DFT results

DFT (r2SCAN) predicts that a Ga atom (bonded to 4 O; 3.96 Å from the defect) at an O vacancy (charge +2; the missing O was bonded to 3 Ga; nearest metals Ga at 1.7 Å, Ga at 2.0 Å, Ga at 2.8 Å, Ga at 3.3 Å and Ga at 3.3 Å) in amorphous Ga2O3 (remark: not checked against measurements; a learned potential made the glass; includes a lasting rearrangement of the glass; without the cell's charged background, about 0.2 eV higher per unit of positive charge; with the core hole its sign may differ) has an initial-state contribution to the Ga 1s binding energy shift from the average over Ga atoms in the defect-free film of -0.01 eV and a change in the atom's initial-state Ga 1s binding energy on introducing the defect of -0.08 eV.
r2SCAN+rVV10 gives the band of the O-H stretch of weakly hydrogen-bonded OH bonded to Si (the higher in wavenumber of 2 such; 3 modes per cell) at the reacting site before the step Al-O-H* + HfCl4 → Al-O-HfCl3* + HCl (earlier: AlMe3 monomer binds at O-H and loses Me as CH4, then H2O replaces the grafted group's Me with OH, releasing CH4 (twice)) on α-cristobalite SiO2(101) with a single-silanol density of 4.9 nm⁻² (lateral cell size 1.6 nm²) (remark: such values missed their lab check in r2SCAN+rVV10) a harmonic vibrational frequency of the band's lowest mode of 3757 cm^-1 and a harmonic wavenumber of the highest mode in the band of 3789 cm^-1.